compound; space group; system; functional; remark; result
W2Se3S; -; sheet; PW91; doubtful; CBM depth below vacuum 3.6 eV
V2Eu2O5; Ima2, No. 46; -; PBE+U; -; net magnetization 1.1 μ_B/atom